Computed values

When the point defect Be_i in Mo2C (molybdenum hemicarbide) [Pbcn] is calculated with r²SCAN (remark: not checked against measurements), the Be defect formation energy (reference: elemental bulk Be) is 1.70 eV.
We ran optB86b-vdW on r2SCAN geometries on the point defect Fe_N in Ta2N (tantalum heminitride) [P-31m] (most favorable crystallographically distinct site, rich conditions limited only by the pure elements or spontaneous vacancies, no other intermetallics or compounds included) (remark: not checked against measurements) and found that its solution energy of Fe under Ta-rich conditions, relative to bulk Fe is 3.01 eV and its solution energy of Fe under N-rich conditions, relative to bulk Fe is 6.10 eV.
When Zn on Re's site in Re [P63/mmc] is calculated with optB86b-vdW on r2SCAN geometries (remark: not checked against measurements), the Zn defect formation energy (reference: elemental bulk Zn) is 0.81 eV.
We ran optB86b-vdW on r2SCAN geometries on a vanadium-on-tantalum substitution in TaC (tantalum(IV) carbide) [Fm-3m] (Δμi ≤ 0 and vacancy E_f ≥ 0 as the only bounds on the rich limits, no limits from other compounds) (remark: not checked against measurements) and found that its solution energy of V under Ta-rich conditions, relative to bulk V is -0.29 eV and its solution energy of V under C-rich conditions, relative to bulk V is -0.89 eV.
We ran r²SCAN on the point defect La_Ti in TiSi (titanium monosilicide) [Pnma] (Δμi ≤ 0 and vacancy E_f ≥ 0 as the only bounds on the rich limits, no limits from other compounds) (remark: not checked against measurements) and found that its solution energy of La under Ti-rich conditions, relative to bulk La is 3.41 eV and its solution energy of La under Si-rich conditions, relative to bulk La is 1.80 eV.
When the point defect He_i in IrSi (iridium monosilicide) [Pnma] (ground-state configuration, 4 Si and 5 Ir around He, gaseous He as reservoir) is calculated with r2SCAN+rVV10 on rescaled r2SCAN geometries (remark: not checked against measurements), the energy of solution ΔE_sol (ZPE not included) is 3.45 eV and the solution energy including r2SCAN zero-point energy is 3.59 eV.
We ran r2SCAN+rVV10 on rescaled r2SCAN geometries on the B–vacancy complex in Ta (elemental tantalum) [P42/mnm] (B in V_Ta at the preferred Ta site, CN = 10 Ta, vacancy cost included, B supplied by B2H6 with H2 given off) (remark: not checked against measurements) and found that its energy of solution ΔE_sol (ZPE not included) is 1.01 eV and its solution energy including r2SCAN zero-point energy is 0.61 eV.
When interstitial Mg in amorphous SiOCN containing 11% H (charge q = +2, EF − E_VBM = Eg/2, mean of the per-cell minimum-energy sites) is calculated with PBEsol on r2SCAN geometries (remark: not checked against measurements; the glass is a bond-switching model), the solution energy with respect to elemental bulk Mg is 0.53 eV and the insertion energy relative to an isolated Mg atom is -1.19 eV.
When the point defect Rh_Cu in Cu (copper) [Fm-3m] is calculated with RPBE on r2SCAN geometries (remark: not checked against measurements), the Rh defect formation energy (reference: elemental bulk Rh) is 0.00 eV.
We ran RPBE on r2SCAN geometries on the point defect Y_Al in NiAl (nickel monoaluminide) [Pm-3m] (remark: not checked against measurements) and found that its defect formation energy of dissolved Y, chemical potentials fixed by bulk Y and bulk Al is 1.89 eV.
We ran rev-vdW-DF2 on r2SCAN+rVV10 geometries on one H2 molecule in amorphous Hf2Si2O5N2 (at one cell's lowest site, centred 2.5 Å from the nearest atom of the undisturbed glass, closest contact H to O 2.47 Å) (remark: not checked against measurements; a learned potential made the glass) and found that its dissolution energy (referenced to the free gas, negative if favorable) is 0.08 eV.
When interstitial Ni in amorphous SiOCN containing 11% H (charge q = +2, EF − E_VBM = Eg/2, mean of the per-cell minimum-energy sites) is calculated with DD-PBE0 on r2SCAN geometries (remark: not checked against measurements; the glass is a bond-switching model), the insertion energy relative to an isolated Ni atom is -0.45 eV.
We ran optB86b-vdW on r2SCAN geometries on the point defect Zn_Nb in NbC (columbium carbide) [Fm-3m] (Δμi ≤ 0 and vacancy E_f ≥ 0 as the only bounds on the rich limits, no limits from other compounds) (remark: not checked against measurements) and found that its solution energy of Zn under Nb-rich conditions, relative to bulk Zn is 2.83 eV and its solution energy of Zn under C-rich conditions, relative to bulk Zn is 2.70 eV.
We ran r²SCAN on the point defect Re_Si in MoSi2 (moly disilicide) [I4/mmm] (remark: not checked against measurements; may not be converged with the cell's size) and found that its defect formation energy of dissolved Re, chemical potentials fixed by bulk Re and bulk Si is 4.08 eV.
When the point defect Li_i in MoC (molybdenum monocarbide) [P-6m2] is calculated with optB86b-vdW on r2SCAN geometries (remark: not checked against measurements), the Li defect formation energy (reference: elemental bulk Li) is 2.37 eV.
We ran optB86b-vdW on r2SCAN geometries on Cr on Pd's site in Pd2Si [P-62m] (the lowest of the inequivalent sites, rich limits set by the pure elements or spontaneous vacancies, ignoring other compounds) (remark: not checked against measurements) and found that its solution energy of Cr under Pd-rich conditions, relative to bulk Cr is 1.40 eV and its solution energy of Cr under Si-rich conditions, relative to bulk Cr is 0.39 eV.
We ran PBEsol on rescaled r2SCAN geometries on the V_P–C complex in MoP (molybdenum monophosphide) [P-6m2] (C coordinated by 6 Mo, vacancy formation energy included, C from CH4 releasing H2, removed P referenced to elemental P) (remark: not checked against measurements) and found that its energy of solution ΔE_sol (ZPE not included) is 3.65 eV and its solution energy including r2SCAN zero-point energy is 3.07 eV.
When an extra Pt atom in amorphous Ru50Ta50 (relaxed from the largest voids, mean over sites) is calculated with r²SCAN (remark: not checked against measurements; a learned potential made the glass), the solution energy with respect to elemental bulk Pt is -0.52 eV and the solution energy at the saddle point of the lowest-barrier hop, relative to bulk Pt is 0.90 eV.
When the point defect La_Nb in NbSi2 (niobium disilicide) [P6222] is calculated with r²SCAN (remark: not checked against measurements), the defect formation energy of dissolved La, chemical potentials fixed by bulk La and bulk Nb is 4.53 eV.
We ran r²SCAN on the point defect Mg_Si in TiSi2 (titanium disilicide) [Cmcm] (most favorable crystallographically distinct site, rich conditions limited only by the pure elements or spontaneous vacancies, no other intermetallics or compounds included) (remark: not checked against measurements) and found that its solution energy of Mg under Ti-rich conditions, relative to bulk Mg is 0.02 eV and its solution energy of Mg under Si-rich conditions, relative to bulk Mg is 0.73 eV.
We ran RPBE on r2SCAN geometries on the point defect Ge_i in TaN (tantalum(III) nitride) [P-6m2] (remark: not checked against measurements; it pushes an atom of N off its site) and found that its Ge defect formation energy (reference: elemental bulk Ge) is 9.53 eV.
When Ag interstitial in a-Zn2SiO4 (charge q = -1, EF − E_VBM = Eg/2, mean of the per-cell minimum-energy sites) is calculated with r2SCAN+rVV10 on r2SCAN geometries (remark: not checked against measurements; a learned potential made the glass), the solution energy with respect to elemental bulk Ag is 2.54 eV and the insertion energy relative to an isolated Ag atom is -0.63 eV.
When one He atom in Ta3N5 in the amorphous state (guest in the most stable position of one cell, its centre 2.53 Å from the nearest atom of the empty glass, nearest guest–host pair He–N at 2.57 Å) is calculated with r2SCAN+rVV10 (remark: not checked against measurements; a learned potential made the glass), the dissolution energy (referenced to the free gas, negative if favorable) is 0.26 eV and the ZPE correction to E_sol is 0.06 eV.
We ran r2SCAN+rVV10 on rescaled r2SCAN geometries on the V_C–Br complex in WC (tungsten monocarbide) [P-6m2] (Br coordination: 6 W + 8 C, vacancy E_f included, Br ref.: HBr with H2 evolved, C ref.: pure element) (remark: not checked against measurements) and found that its energy of solution ΔE_sol (ZPE not included) is 6.16 eV and its solution energy including r2SCAN zero-point energy is 6.19 eV.